First-principles data

crystal; symmetry; case; functional; remark; result
orthorhombic Pt6Ge3Si(010) surface; #38; film 3.5 angstroms in thickness; BEEF-vdW; -; EA 5.0 eV
trigonal Hf3ZrS5Te3; #156; neutral native sulfur interstitial, 48-site supercell, all Δμ = 0 relative to the elemental phases; rev-vdW-DF2; doubtful: it includes the strain energy of another functional's geometry; energy of formation 1.1 eV
hexagonal Zr2Se(11-20) surface; #194; film 5.2 angstroms in thickness; DFT-r2SCAN; -; specific surface energy 1.5 J m⁻²
RhPd5Au3; Imm2; -; DFT-r2SCAN; doubtful; E_mix (ref. RhPd8 and RhAu8, both I4/mmm) -55.02 meV per atom